{"formula": "tetragonal CoGaGe", "sg": "P4/nmm, no. 129", "xc": "DFT (r2SCAN)", "DOS within ~0.2 eV of EF [states/eV per atom]": 0.310, "spin polarization near the Fermi level [%]": 10.16, "maximum atom-resolved spin moment [μ_B]": 0.744}
{"formula": "monoclinic Mg2Ir3Zn6(100)", "sg": "C2/m, no. 12", "case": "8.6 Å thick", "xc": "MS1", "DOS within ~0.2 eV of EF [states/eV per atom]": 0.471}
{"formula": "Zr4N", "case": "(110)-oriented film, ~11 Å thick", "xc": "DFT (PBEsol)", "DOS within ~0.2 eV of EF [states/eV per atom]": 0.972}
{"formula": "hexagonal Mg6La2Ge3(10-10)", "sg": "P-62m, no. 189", "case": "14.2 Å thick", "xc": "r2SCAN+SOC", "DOS within ~0.2 eV of EF [states/eV per atom]": 0.363}
{"formula": "tetragonal Ti4Pd4Zn(001)", "sg": "I4/mmm, no. 139", "case": "5.7 Å thick", "xc": "r2SCAN+SOC", "DOS within ~0.2 eV of EF [states/eV per atom]": 1.068}
{"formula": "orthorhombic Pt2Cu(100)", "sg": "Cmcm, no. 63", "case": "3.8 Å thick", "xc": "hybrid DFT (HSE06)", "DOS within ~0.2 eV of EF [states/eV per atom]": 0.721}
{"formula": "monoclinic TaPtSe3Te", "sg": "Cm, no. 8", "case": "ultrathin sheet, 2 layers thick", "xc": "r2SCAN+SOC", "DOS within ~0.2 eV of EF [states/eV per atom]": 0.562}
{"formula": "hexagonal MgNi3(0001)", "sg": "P6_3/mmc, no. 194", "case": "6.2 Å thick", "xc": "DFT (r2SCAN)", "DOS within ~0.2 eV of EF [states/eV per atom]": 0.808, "spin polarization near the Fermi level [%]": -67.48, "maximum atom-resolved spin moment [μ_B]": 0.707, "M_orb for the most magnetic atomic species [μ_B]": 0.041}
{"formula": "orthorhombic SrMgGe3(001)", "sg": "Cmcm, no. 63", "case": "4.0 Å thick", "xc": "DFT (LDA)", "remark": "doubtful", "DOS within ~0.2 eV of EF [states/eV per atom]": 0.392}
{"formula": "hexagonal Eu(10-11)", "sg": "P6_3/mmc, no. 194", "case": "11.6 Å thick", "xc": "DFT (PBEsol)", "remark": "doubtful", "DOS within ~0.2 eV of EF [states/eV per atom]": 1.953}
{"formula": "tetragonal Ba4MgIn(110)", "sg": "P4/mmm, no. 123", "case": "12.0 Å thick", "xc": "DFT (r2SCAN)", "remark": "doubtful", "DOS within ~0.2 eV of EF [states/eV per atom]": 1.093}
{"formula": "monoclinic Au3Cu2(001)", "sg": "C2/m, no. 12", "case": "4.5 Å thick", "xc": "DFT (r2SCAN)", "remark": "doubtful: the k-mesh, or the interpolation on it, may be too coarse", "DOS within ~0.2 eV of EF [states/eV per atom]": 0.256}
{"formula": "full-Heusler TiRu2Si(110)", "case": "6.3 Å thick", "xc": "DFT (PBEsol)", "DOS within ~0.2 eV of EF [states/eV per atom]": 0.652}
{"formula": "orthorhombic UFeSi(010)", "sg": "Pnma, no. 62", "case": "5.8 Å thick", "xc": "SOGGA", "DOS within ~0.2 eV of EF [states/eV per atom]": 1.809}
{"formula": "orthorhombic Ba3Sr2Pd", "sg": "Immm, no. 71", "xc": "DFT (LDA)", "DOS within ~0.2 eV of EF [states/eV per atom]": 1.008}
{"formula": "RuNi2Cu", "sg": "R3m", "xc": "hybrid DFT (HSE06)", "DOS within ~0.2 eV of EF [states/eV per atom]": 0.502, "spin polarization near the Fermi level [%]": -45.84, "maximum atom-resolved spin moment [μ_B]": 1.199}
{"formula": "MnCo4Pd", "sg": "P2/m", "case": "(110) surface, 8.9 Å film", "xc": "DFT (PBEsol)", "DOS within ~0.2 eV of EF [states/eV per atom]": 0.987, "spin polarization near the Fermi level [%]": -58.86, "maximum atom-resolved spin moment [μ_B]": 3.759}
{"formula": "trigonal TaTi2C3", "sg": "P-3m1, no. 164", "xc": "hybrid DFT (HSE06)", "DOS within ~0.2 eV of EF [states/eV per atom]": 0.198}
{"formula": "rhombohedral ordered Hf0.5Zr0.5Cu3(11-20)", "sg": "R-3, no. 148", "case": "3.7 Å thick", "xc": "r2SCAN+D3(BJ)-ATM", "DOS within ~0.2 eV of EF [states/eV per atom]": 0.855}
{"formula": "Hf4VN4", "sg": "I4/m", "case": "(110) surface, 4.9 Å film", "xc": "DFT (r2SCAN)", "DOS within ~0.2 eV of EF [states/eV per atom]": 0.714}
{"formula": "tetragonal Mo3Cr4(110)", "sg": "I4/mmm, no. 139", "case": "10.5 Å thick", "xc": "DFT (PBEsol)", "DOS within ~0.2 eV of EF [states/eV per atom]": 0.888}
{"formula": "tetragonal RuPt(110)", "sg": "P4/mmm, no. 123", "case": "5.7 Å thick", "xc": "vdW-DF-cx", "DOS within ~0.2 eV of EF [states/eV per atom]": 1.404}
{"formula": "trigonal SrLaAg2Ge2(11-20)", "sg": "P-3m1, no. 164", "case": "9.1 Å thick", "xc": "EV93", "DOS within ~0.2 eV of EF [states/eV per atom]": 0.675}
{"formula": "orthorhombic MgNiIn(100)", "sg": "Pnma, no. 62", "case": "4.3 Å thick", "xc": "DFT (LDA)", "remark": "doubtful", "DOS within ~0.2 eV of EF [states/eV per atom]": 0.756}
{"formula": "orthorhombic La3B2N4(100)", "sg": "Immm, no. 71", "case": "3.6 Å thick", "xc": "hybrid DFT (HSE06)", "DOS within ~0.2 eV of EF [states/eV per atom]": 0.381}
{"formula": "trigonal PtAg2", "sg": "P-3m1, no. 164", "xc": "r2SCAN+SOC", "DOS within ~0.2 eV of EF [states/eV per atom]": 0.357, "Fermi-surface average of vF [10⁵ m/s]": 8.533}
{"formula": "cubic Pd2AgSb(110)", "sg": "Fm-3m, no. 225", "case": "11.4 Å thick", "xc": "DFT (LDA)", "DOS within ~0.2 eV of EF [states/eV per atom]": 0.525}
{"formula": "tetragonal YNiSiN(100)", "sg": "P4/nmm, no. 129", "case": "7.2 Å thick", "xc": "hybrid DFT (HSE06)", "DOS within ~0.2 eV of EF [states/eV per atom]": 0.429}
{"formula": "TiNiAg", "sg": "I4mm", "case": "(110) surface, 13.4 Å film", "xc": "DFT (r2SCAN)", "DOS within ~0.2 eV of EF [states/eV per atom]": 0.548}
{"formula": "orthorhombic Au2Sn2Sb(010)", "sg": "Cmc2_1, no. 36", "case": "18.8 Å thick", "xc": "hybrid DFT (HSE06)", "DOS within ~0.2 eV of EF [states/eV per atom]": 0.375}
{"formula": "trigonal In2Sn7(10-10)", "sg": "P-31m, no. 162", "case": "9.9 Å thick", "xc": "DFT (PBEsol)", "remark": "doubtful: the cells may differ in a second way, such as a distortion that only some of them made, so their differences needn't come from the stated change", "DOS within ~0.2 eV of EF [states/eV per atom]": 0.463}
{"formula": "tetragonal Nb6WPd(100)", "sg": "I4/mmm, no. 139", "case": "4.6 Å thick", "xc": "DFT (PBEsol)", "DOS within ~0.2 eV of EF [states/eV per atom]": 1.333}